{"formula": "Ta₈Nb₂C₅", "sg": "P1̄", "case": "hafnium substituting for tantalum (site 1 of 4), 1 in 16", "xc": "PET-OMat-S (machine-learned potential)", "substitution energy E_sub [eV]": -0.01}
{"formula": "β-KP₂SbSe₆", "case": "strontium substituting for potassium, 1 in 4", "xc": "PBEsol", "substitution energy E_sub [eV]": -1.02}
{"formula": "CaAg₂Se₂", "sg": "P3̄m1", "case": "zinc substituting for silver, 1 in 12", "xc": "PET-OMat-S (machine-learned potential)", "substitution energy E_sub [eV]": 0.04}
{"formula": "YCoGa5", "sg": "P4/mmm", "case": "Fe substituting for Co, 1 in 4", "xc": "PBEsol", "substitution energy E_sub [eV]": 0.32}
{"formula": "V₅BGe₃", "sg": "P6₃/mcm", "case": "carbon substituting for boron, 1 in 4", "xc": "MACE-MPA-0 (machine-learned potential)", "substitution energy E_sub [eV]": 0.35}
{"formula": "NaCrSe₂", "sg": "R3m", "case": "arsenic substituting for selenium (site 2 of 2), 1 in 14", "xc": "optB88-vdW", "remark": "doubtful: it includes the strain energy of another functional's geometry", "substitution energy E_sub [eV]": 1.81}
{"formula": "D022 VAl3", "sg": "I4/mmm", "case": "Zn substituting for Al (site 2 of 2), 1 in 27", "xc": "r2SCAN+SOC", "substitution energy E_sub [eV]": 0.41}
{"formula": "MnRh₂Ga", "sg": "P4/mmm", "case": "lithium substituting for gallium, 1 in 8", "xc": "r2SCAN+rVV10", "remark": "doubtful: it includes the strain energy of another functional's geometry", "substitution energy E_sub [eV]": 1.53}